Calculated properties

hydroxylated α-Al2O3(0001), with 15.3 bridging OH per nm², O atom (in H2HfO2; bonded to H and Hf; one of 2 alike) of the adsorbed product of the step O-H* + O-Hf(OH)3* → (O)2Hf(OH)2* + H2O (earlier: HfCl4 binds at O-H and loses Cl as HCl, then H2O replaces the grafted group's Cl with OH, releasing HCl (three times)), coverage 0.73 per nm²; r²SCAN on r²SCAN+rVV10 geometries (remark: the product may have lower forms); difference between the highest and lowest initial-state O 1s shifts of like atoms: 0.33 eV